Calculations on a vacancy on the Si site near the interface of SiO₂ on the polar faces of 4H-polytype SiC, model 4 (SiO₂ on carbon-face (000-1) 4H-SiC, site in the SiC 6.4 Å away from interface 2, with 4 nearest-neighbour C) with DFT-r2SCAN (remark: one site in one model; the defect moves or rebonds away from this site; the same calculation in HSE06 missed its lab check) yield a (+2/+1) charge transition level above the VBM of 4H-SiC of 0.86 eV.